harmonic transition-state theory on rev-vdW-DF2 gives W(OH)* → WO* + H* on the Si-terminated tetragonal WSi2(112) surface (remark: this method missed its lab check on barriers; the barrier may be too low, as DFT didn't follow the whole path) a log10 of the forward rate constant in s⁻¹ (200 °C) of 0.5, a log10 of the forward rate constant in s⁻¹ (300 °C) of 2.6, a log10 of the forward rate constant in s⁻¹ (400 °C) of 4.0 and a log10 of the backward rate constant in s⁻¹ (300 °C, per site at unit coverages) of -1.3.